Simulation summary

Within rSCAN, potassium strontium aluminum germanide (KSrAl7Ge) (#99) (remark: doubtful) is found to have a density of electronic states g(E) within roughly 0.2 eV on either side of the Fermi level of 0.271 states/eV per atom.

Within PW91, intermetallic Fe2CoPt5 (#123) (at the lattice parameters of Fe2CoNi5) is found to have a density of electronic states g(E) within roughly 0.2 eV on either side of the Fermi level of 0.902 states/eV per atom, a spin polarization near the Fermi level of -25.32 % and a maximum site-projected spin moment of 2.625 Bohr magnetons.